First-principles data

PBE gives orthorhombic LiVMoO₆ (space group Immm, no. 71) a net moment of 0.00 μB/atom.

r2SCAN predicts that EuGeSi (space group I41md) has a net moment of 0.00 μB/atom.

r2SCAN gives cubic barium iodide (BaI₂) (space group Fd-3m, no. 227) a net moment of 0.00 μB/atom.

r2SCAN+U predicts that monoclinic Fe₉NbO₁₆ (space group Pc, no. 7) has a net moment of 0.00 μB/atom.

r2SCAN gives tetragonal DyRhIn₅ (space group P4/mmm, no. 123) (remark: 4f moments left out) a net moment of 0.00 μB/atom.

r2SCAN+U gives Fe2CrO6 (space group C2) a net moment of 0.00 μB/atom.

r2SCAN predicts that Fe2RhP (space group I-4) has a net moment of 1.42 μB/atom.

HSE06 predicts that tetragonal Cs₂SrF₄ (space group I4/mmm, no. 139) has a net moment of 0.00 μB/atom.

PBE predicts that orthorhombic LaPt₂Si (space group Cmcm, no. 63) has a net moment of 0.00 μB/atom.

r2SCANh predicts that LiBeBO3 (space group P1) has a net moment of 0.00 μB/atom.

PBE predicts that tetragonal Bi₃O₄Cl (space group P4/mmm, no. 123) has a net moment of 0.00 μB/atom.

r2SCAN gives trigonal Ba₃In₂UO₉ (space group P-3m1, no. 164) a net moment of 0.00 μB/atom.

r2SCAN gives cubic PaPtSn (space group F-43m, no. 216) a net moment of 0.33 μB/atom.

r2SCAN gives monoclinic LiVF₆ (space group C2/m, no. 12) a net moment of 0.00 μB/atom.

r2SCAN predicts that RbAuBr4 (space group P21/c) has a net moment of 0.00 μB/atom.

r2SCAN+rVV10 predicts that monoclinic KCr₃As₃ (space group P2₁/m, no. 11) has a net moment of 0.34 μB/atom.

r2SCAN+rVV10 predicts that orthorhombic MgV₂Te₃ (space group Cmc2₁, no. 36) has a net moment of 0.00 μB/atom.

PBE predicts that orthorhombic BC₂N (space group Amm2, no. 38) has a net moment of 0.00 μB/atom.

r2SCAN+U gives La3FeO5 (space group Pm) a net moment of 0.00 μB/atom.

r2SCAN+rVV10 gives MgI2 (space group Fm-3m) a net moment of 0.00 μB/atom.

r2SCAN gives Cu5O8 (space group I-4m2) a net moment of 0.00 μB/atom.

PBE gives hexagonal cesium platinide (Cs₂Pt) (space group P6₃/mmc, no. 194) a net moment of 0.00 μB/atom.

r2SCAN predicts that tetragonal LiLaAl₃ (space group I4mm, no. 107) has a net moment of 0.00 μB/atom.

r2SCAN+rVV10 gives rhombohedral BaBi₂S₄ (space group R-3m, no. 166) a net moment of 0.00 μB/atom.

r2SCAN+U gives monoclinic NiGaVO₅ (space group C2/c, no. 15) a net moment of 0.00 μB/atom.

r2SCANh predicts that trigonal Ca₂LaH₇ (space group P3m1, no. 156) has a net moment of 0.00 μB/atom.

r2SCANh predicts that monoclinic InAlP₂ (space group Cm, no. 8) has a net moment of 0.00 μB/atom.

r2SCAN+U predicts that triclinic Na₂NiScO₄ (space group P-1, no. 2) has a net moment of 0.00 μB/atom.

r2SCAN+rVV10 gives KFeCl4 (space group I41/a) a net moment of 0.00 μB/atom.

PBE predicts that rhombohedral rubidium hexafluoroniobate (RbNbF₆) (space group R3m, no. 160) has a net moment of 0.00 μB/atom.

r2SCAN predicts that tetragonal UNiBi₂ (space group P4/nmm, no. 129) has a net moment of 0.00 μB/atom.

r2SCAN predicts that orthorhombic PaNiOs (space group Imma, no. 74) has a net moment of 0.00 μB/atom.